First-principles data

At the HSE06 level, a pair made of a Cl-for-C substitution and a vanadium-for-Si substitution in 4H-SiC in P63mc (4H polytype, charge -1, spin 3/2, on the hexagonal site of C and the hexagonal site of Si, about Cs symmetry, nucleus: C with 4 Si at 1.87 to 1.89 Å, 3.3 Å from the atom with the most spin) shows a ¹³C isotropic hyperfine parameter a_iso of 6.22 MHz, an axial component b of the carbon-13 hyperfine tensor (A∥ = a + 2b) of 1.09 MHz, an integrated spin magnetization in the atom's Voronoi volume of 0.029 electrons, a s-projected spin magnetization within the atom's PAW sphere of 0.003 electrons and a PAW-sphere p spin population of the atom of 0.009 electrons.